1. HfZrSe2Te2 (Pm), sheet, 2 layers: PBE+D3(BJ) average nearest-neighbor distance ⟨d_NN⟩ 2.736 Å, thickness t measured between outermost atomic centres 9.784 Å, average interlayer spacing 6.382 Å
2. GeSi2N4 (P21/m), (010) surface, 4.4 Å film: PBE+D3(BJ) electron affinity 5.1 eV